Computed values

Crystal; Space group; Theory; Result
NaUICl4; C2/m; r2SCAN+U; "magnitude of the spin contribution to the uranium magnetic moment in the presence of SOC 1.77 μ_B; net spin moment with SOC 1.91 μB per formula unit"
La2Ni3Ga; P6_3/mmc; r2SCAN; "magnitude of CQ(Ga) 36.6 MHz; highest-frequency Ga NQR line 18.3 MHz"